At the DFT (PBEsol) level, tetragonal LaRh2Si2 [I4/mmm, #139] (cell parameters taken from URh2Si2) shows a density of states within about 0.4 eV of the Fermi energy of 0.490 states/eV per atom and a highest Γ-point phonon frequency of the simulation cell of 426.7 cm⁻¹. According to HSE06 hybrid DFT, tetragonal Zr8CoNiGa2 [P422, #89] has a density of states within about 0.4 eV of the Fermi energy of 0.933 states/eV per atom. At the r²SCAN+rVV10 level, HfMn2Ni9 [P4/mmm] (+1.5% uniaxial strain along [100]) shows a density of states within about 0.4 eV of the Fermi energy of 0.596 states/eV per atom, an electron spin polarization in an energy window around EF of -26.66 % and a maximum site-projected spin moment of 3.703 μB. According to TM, SnSi6C2Ge5 [R3m] has a density of states within about 0.4 eV of the Fermi energy of 0.079 states/eV per atom. At the r2SCAN meta-GGA level, tetragonal TiPt2 [I4_1/amd, #141] shows a density of states within about 0.4 eV of the Fermi energy of 0.890 states/eV per atom. At the r2SCAN meta-GGA level, monoclinic TaNiPt [C2/m, #12] shows a density of states within about 0.4 eV of the Fermi energy of 0.406 states/eV per atom. According to DFT (PBEsol), monoclinic InCuO [P2_1/m, #11] (under 1.5 GPa pressure) has a density of states within about 0.4 eV of the Fermi energy of 0.182 states/eV per atom. At the LDA+SOC level, Sc3Hf2NbIr6 [Cmmm] shows a density of states within about 0.4 eV of the Fermi energy of 0.636 states/eV per atom. According to HSE06 hybrid DFT, tetragonal AlCrRh4Ga2 [P4/mmm, #123] (under 3 GPa pressure) has a density of states within about 0.4 eV of the Fermi energy of 0.334 states/eV per atom and a maximum site-projected spin moment of 3.332 μB. At the DFT (PBEsol) level, hexagonal Ba5As3 [P6_3/mcm, #193] (+4.5% equibiaxial strain in (0001)) shows a density of states within about 0.4 eV of the Fermi energy of 0.565 states/eV per atom, a strain energy of 30.85 meV per atom and a mean in-plane stress σ∥ (positive = tensile) of 2.708 GPa. At the DFT (PBEsol) level, trigonal ordered Hf0.5Zr0.5Ni2 [P-3m1, #164] shows a density of states within about 0.4 eV of the Fermi energy of 0.978 states/eV per atom. According to HISS, monoclinic TaMo3Se6Te2 [Cm, #8] (+2% axial strain in the [100] direction) has a density of states within about 0.4 eV of the Fermi energy of 0.281 states/eV per atom.